Simulation summary

Crystal  Space group  System  Theory  Remark  Result
rhombohedral Bi2Te3  R-3m  neutral Te vacancy, Te-rich  r²SCAN+D4  -  formation enthalpy 1.80 eV
orthorhombic NiSc₄O₈  Cmmm  -  r²SCAN+U+rVV10  -  calculated smallest direct gap 1.38 eV
orthorhombic KCuZrSe₃  Cmcm  -  r2SCAN  -  crystal density 4.90 g/cm3; decomposition energy ΔE_d (compound minus competing phases) -57 meV atom⁻¹; energy of cohesion 4.33 eV atom⁻¹
andalusite (Al₂SiO₅)  -  -  r2SCAN  -  splitting between the lowest and next conduction bands at the conduction band minimum 2.11 eV; smallest energy separation to the next band among states near the valence band maximum 0.05 eV; effective hole mass m_h* along the direction of smallest mass 2.43 m₀; highest hole effective mass in any crystal direction 11.85 m₀; magnitude of the exchange splitting of the valence band edge 0.00 eV; vertical energy spacing from the valence band edge to the next band below 0.17 eV
hexagonal Pd₇B₃  P6₃mc  (112̄0) surface plane  RPBE  -  surface energy σ 1.23 J/m2
Y11TaF36  C2  -  HSE06  -  calculated energy band gap 3.19 eV
βII-lithium zinc orthosilicate  -  no spin  r2SCAN  -  ΔH_f -2.50 eV atom⁻¹
low-temperature orthorhombic La₂NiO₄  -  -  HSE06  -  ΔH_f -2.92 eV atom⁻¹
trigonal Mg₃Nb₆O₁₁  P3̄m1  -  HSE06  -  ΔH_f -2.56 eV atom⁻¹
monoclinic La₂C₂Se  C2/c  -  r2SCAN  -  atomic volume 21.9 A^3/atom
trigonal Gd₂SnI₂  P3̄m1  -  r²SCAN+rVV10  -  B_0 24 GPa
tetragonal EuNi₂Sb₂  I4/mmm  (105) surface plane  r²SCAN+rVV10  -  surface energy σ 0.85 J/m2
Ba5In4Bi5  P4nc  -  r²SCAN+rVV10  -  atomic volume 36.4 A^3/atom
orthorhombic TmCuS₂  Pnma  -  r2SCAN  -  B_0 81 GPa
tetragonal NaTl₃Se₄  P4/mcc  (110) surface plane  r²SCAN+rVV10  -  surface energy σ 0.31 J/m2
monoclinic Co₂₃Rh₂₄PtAs₂₄  Pm  -  r2SCAN  the magnetic order is undecided  largest site-resolved magnetic moment 0.97 Bohr magnetons; saturation magnetisation μ_0M_s 0.24 T; magnitude of the spin polarisation P at the Fermi energy 50 %; energy of the lowest non-ferromagnetic order relative to the ferromagnetic state 3 meV per magnetic atom
triclinic FeCo₄Ni₇  P1̄  (001) surface plane  r2SCAN  -  surface energy σ 2.22 J/m2
Pd2Si  P-62m  (20-21) surface  r2SCAN  -  surface energy σ 1.52 J/m2
Ta3Fe3AlSi5  Immm  (101) surface  r2SCAN  -  workfunction 3.93 eV
monoclinic Ti₁₆CoSi₃₁  C2  -  r2SCAN  -  shear modulus 111 GPa; elastic modulus 266 GPa
orthorhombic Cu₂MnTe₃  Pmmn  -  r2SCAN  -  B_0 21 GPa
orthorhombic SmFe₂B₆  Immm  -  r2SCAN  -  B_0 208 GPa
Te2O5  P21  -  HSE06  -  calculated energy band gap 3.29 eV
orthorhombic EuAg₄Ga  Cmmm  -  r2SCAN  -  calculated energy band gap 0.00 eV